First-principles data

With DFT (r2SCAN), we obtain for PdCu3Ga8 (P4/mmm) a volume per atom of 15.5 Å³/atom.
With r2SCAN+rVV10, we obtain for NaLi₂ScBr₆ (C2) a net spin moment of 0.00 Bohr magnetons per atom.